Crystal	Symmetry	System	Method	Remark	Result	experiment
TiNbO4	P21212	(102) surface	r2SCAN	-	specific surface energy 1.08 J/m²	-
Ga3In2O6N	Pmma, no. 51	-	r2SCAN	-	phonon mean free path at 50% cumulative lattice thermal conductivity at 300 K (BTE, r2SCAN) 76.1 nm; isotopically pure average lattice thermal conductivity at 300 K (r2SCAN, BTE) 14.89 W/mK; r2SCAN BTE 4ph share of heat-carrying phonon scattering at T = 300 K 4.3 %	-
GaCd2CuSe4	I-42m, no. 121	-	r2SCAN	-	heat of formation -0.65 eV/atom	-
Ge5S6	C2/m	-	r²SCAN+D4	-	volume per atom 25.4 Å³ per atom	-
Cs4Te2Se3S	Pm, no. 6	-	r²SCAN+rVV10	-	total magnetic moment per atom 0.00 μB per atom	-
AlAsO4	I4_1md, no. 109	-	r2SCAN	-	calculated band gap Eg 1.67 eV	-
ScGa(BO3)2	R-3	-	r2SCAN	-	total magnetic moment per atom 0.00 μB per atom	-
Zr2BeSi2As2	P-4m2	-	PBEsol	-	total magnetic moment per atom 0.00 μB per atom	-
ScAl3N4	P3m1	-	r2SCAN	-	bulk modulus K 193 GPa	-
AlY	Cmcm, no. 63	-	r2SCAN	-	signed spin polarisation of the current (majority +, minority −) 29 %; minimum directional plasma frequency 2.92 eV; largest principal plasma frequency 4.73 eV; ρλ product 16.3 10⁻¹⁶ Ω m²; ρ0λ along the optimal transport axis 11.7 10⁻¹⁶ Ω m²; highest ρλ among the transport axes 28.5 10⁻¹⁶ Ω m²	-
Sc2O3	R-3c, no. 167	-	HSE06	-	total magnetic moment per atom 0.00 μB per atom	-
α-Sb2Te3	-	-	r²SCAN+rVV10	-	highest principal lattice thermal conductivity (LTC) at 300 K from an r2SCAN phonon BTE calculation 2.05 W/mK	-
SrGe2O5	P-1, no. 2	-	r2SCAN	-	heat of formation -2.25 eV/atom	-
LuGdO3	Ibca, no. 73	-	r2SCAN	-	largest local moment 6.85 Bohr magnetons; saturation magnetization 0.00 T; energy of the lowest non-ferromagnetic order relative to the ferromagnetic state -3 meV per magnetic atom	-
TaMo2S6	P63/mcm	-	r2SCAN	-	ωln 21.9 meV; London magnetic penetration depth of the defect-free crystal from r2SCAN 105 nm; intrinsic coherence length ξ0 from r²SCAN 326 nm; relative width of the superconducting gap distribution on the Fermi surface (r2SCAN functional) 45 %; twice the first moment of the Eliashberg function α²F(ω) in r2SCAN 312 meV²	-
wurtsalt ZrZnN2	-	-	r2SCAN	-	calculated density 6.24 g/cm^3; crystal binding energy relative to isolated atoms 5.31 eV/atom	-
BaMg2BiSb	P2/m	-	r2SCAN	-	r2SCAN high-frequency relative permittivity 9.54	-
Ge3AsP3	Pnma	-	HSE06	-	volume per atom 28.1 Å³ per atom	-
NaTiOF3	Cmc21	-	r²SCANh	-	calculated band gap Eg 3.83 eV	-
AlScAc2O6	C2/m, no. 12	-	r²SCAN with the gap of HSE06, with independent particles	-	largest principal value of the long-wavelength refractive index n∞ 2.05; single-oscillator energy E0 10.5 eV	-
PbCl2-type BaBr2	-	-	r2SCAN	-	heat of formation -2.55 eV/atom	formation enthalpy = -758 kJ/mol (PbCl2 type)
Be4Ni3Si2	R3m, no. 160	-	r2SCAN	-	phonon-limited resistivity at 300 K along the most conductive direction (r2SCAN) 8.72 micro-ohm cm; maximum-to-minimum directional resistivity ratio from the r²SCAN functional 1.57; r2SCAN electron-phonon resistivity at 77 K in the Ziman approximation 0.94 micro-ohm cm; phonon-limited temperature coefficient of resistivity α (r2SCAN, 300 K) 0.433 % per K; Drude relaxation time at 300 K (r2SCAN) 14.6 fs; Drude plasma frequency calculated with r2SCAN 5.80 eV	-
V2Ti5O13	P-1, no. 2	temperature: 300	Boltzmann equation in r²SCAN+U	without scattering by spins	isotropically averaged lattice contribution to the thermal conductivity at 300 K (DFT+U, r2SCAN functional) 4.04 W/mK; r2SCAN+U BTE phonon thermal conductivity κph in the direction of poorest heat conduction at 300 K 3.48 W/mK; ratio of κph along the most conductive direction to that along the least conductive (300 K, Boltzmann equation, r²SCAN+U) 1.37	-
ZrOSe	P2_13, no. 198	-	r²SCAN with the gap of HSE06, with independent particles	-	highest principal refractive index n_max (532 nm) 2.99	-